DFT results

With RPBE, we obtain for N substituting for Ge in Si4GeC3 (space group P-43m) (1 in 4) (remark: doubtful: it includes the strain energy of another functional's geometry) a ΔE_sub of -4.2 eV.
With rev-vdW-DF2, we obtain for N substituting for C (site 4 of 5) in Al4HfZrC5 (space group R3m) (1 in 15) (remark: doubtful: it includes the strain energy of another functional's geometry) a ΔE_sub of -3.5 eV.
With r²SCAN, we obtain for nitrogen at the oxygen position (N_O) (site 5 of 6) in CaFe2Si4O12 (space group C2, monoclinic) (sublattice concentration 1/24) (remark: not the ground state) a ΔE_sub of 4.7 eV.
With RPBE, we obtain for antimony at the silicon position (Sb_Si) (site 1 of 2) in tantalum titanium silicide (TaTi3Si4) (space group Pmmm, orthorhombic) (sublattice concentration 1/16) (remark: doubtful: it includes the strain energy of another functional's geometry) a ΔE_sub of 1.2 eV.
With LDA, we obtain for germanium at the aluminum position (Ge_Al) (next to 9 Al and 3 Cu) in Cu-Al compound CuAl3 (space group P-3m1, trigonal) (sublattice concentration 1/27) (remark: doubtful: it includes the strain energy of another functional's geometry) a ΔE_sub of 0.5 eV.
With LDA, we obtain for Sr substituting for Ca in CaPtSi3 (space group I4mm) (1 in 5) (remark: doubtful: it includes the strain energy of another functional's geometry) a ΔE_sub of -0.1 eV.
With MACE-MPA-0+D3(BJ) (machine-learned potential), we obtain for P substituting for S (site 4 of 4) in WMoS4 (space group R3m) (1 in 16) a ΔE_sub of 1.5 eV.
Calculations on F substituting for N (next to 3 Ti and 3 Zr) in HfZrTiN3 (space group P3m1) (1 in 12) with PBEsol yield a ΔE_sub of 0.2 eV.
With LDA, we obtain for aluminum at the germanium position (Al_Ge) in GeCS4 (space group I-4, tetragonal) (sublattice concentration 1/5) a ΔE_sub of -0.9 eV.
Calculations on tin at the antimony position (Sn_Sb) in La3Si3Sb (space group P-6m2, hexagonal) (sublattice concentration 1/4) with PET-MAD-S 1.6 (machine-learned potential) yield a ΔE_sub of 0.1 eV.
Calculations on phosphorus at the nitrogen position (P_N) in δ′-Ti2N (sublattice concentration 1/10) with PET-OMat-S (machine-learned potential) yield a ΔE_sub of 3.3 eV.
Calculations on indium at the germanium position (In_Ge) in ordered Ge0.5Si0.5C (space group P-4m2, tetragonal) (sublattice concentration 1/8) with PBEsol (remark: doubtful: it includes the strain energy of another functional's geometry) yield a ΔE_sub of 2.8 eV.